We ran r2SCAN on NiAlSi (space group F-43m) and found that its ΔHf is -0.53 eV atom⁻¹.

When Mn₃Al₂B₂ (space group Cmmm) (without spin polarization) is calculated with r2SCAN, the ΔHf is -0.22 eV atom⁻¹.

When Y₄Se₃S₂ (space group C2/m) is calculated with PBEsol, the ΔHf is -2.00 eV atom⁻¹.

We ran r2SCAN on TaNb₂Au (space group Cmmm) and found that its ΔHf is -0.12 eV atom⁻¹.

When o-zirconium ruthenium phosphide is calculated with r2SCAN, the ΔHf is -1.22 eV atom⁻¹.

When Cu2HgSnTe3Se (space group Cm) is calculated with r2SCAN+rVV10, the ΔHf is -0.20 eV atom⁻¹.

When K₉Y₃Si₁₂O₃₂F₂ (space group P-1) is calculated with r2SCAN, the ΔHf is -3.04 eV atom⁻¹.

When stannite CZTSe is calculated with r2SCAN, the ΔHf is -0.47 eV atom⁻¹. Experiment gives Cu2ZnSnSe4 (I-4) a formation enthalpy of -0.50773 eV/atom (298 K, calorimetry from elements).